DFT results

ωB97X-D3(BJ) predicts that gaseous Ir(thd)(CO)⁺ (doublet, cation of: carbonyl(2,2,6,6-tetramethyl-3,5-heptanedionato)iridium) has a zero-point energy of 8.002 eV.
ωB97X-D3(BJ) predicts that gaseous nPrNH2 (name: propylamine) has a zero-point energy of 3.320 eV.
ωB97X-D3(BJ) gives gaseous CF3OCF=CF2⁻ (doublet, anion of: perfluoro(methyl vinyl ether)) a zero-point energy of 0.958 eV.
ωB97X-D3(BJ) predicts that gaseous BBr3(thf)⁺ (doublet, cation of: tribromo(tetrahydrofuran)boron) has a zero-point energy of 3.458 eV.
ωB97X-D3(BJ) predicts that gaseous MgI2⁻ (doublet, anion of: magnesium diiodide) has a zero-point energy of 0.036 eV.
ωB97X-D3(BJ) gives gaseous InH2I⁺ (doublet, cation of: dihydridoiodoindium) a zero-point energy of 0.351 eV.
ωB97X-D3(BJ) predicts that gaseous SiH3(OMe)⁺ (doublet, cation of: methoxysilane) has a zero-point energy of 1.739 eV.
ωB97X-D3(BJ) predicts that gaseous TeI3 (name: tellurium triiodide) has a zero-point energy of 0.045 eV.